Calculated properties

tetragonal Hf2Nb2CN3 [P4/mmm], Ti incorporated on the Hf sublattice (Ti_{Hf}) (next to 6 N), 1 out of 8 | r²SCAN (remark: doubtful) | substitution energy: 0.1 eV
hexagonal CuF3 [P6_322], neutral Cu vacancy defect (Vac_{Cu}), 24-atom simulation cell | PBEsol (remark: doubtful: the cells may be in different spin or electronic states, so their differences needn't come from the stated change) | total spin moment ms of the cell: 1 μ_B
tetragonal BaAlSiF(100) [P4/nmm], slab thickness = 8.4 Å | HSE06 | CBM depth below vacuum: 3.1 eV
trigonal Nb3WAl2C2 [P3m1], neutral N interstitial defect (N_{i}), 32-atom simulation cell | PBEsol | density of states within about 0.4 eV of the Fermi energy: 0.378 states/eV per atom